First-principles data

formula & system & method & remark & Bader charge of the reacting S atom at the transition state [e] & Bader charge of the reacting O atom at the transition state [e] & Bader charge of the reacting H atom at the transition state [e] \\
\hline
bare W(110) & reaction C2H5S* + H2O → C2H6S + OH* at a full inhibitor layer of diethyl sulfide (bound by Et2S → C2H5S* + C2H5*; 2.7 per nm²), 1.48 nm² cell & r2SCAN+rVV10 & the reference surface relaxed to a lower form & -0.54 & -1.21 & 0.38 \\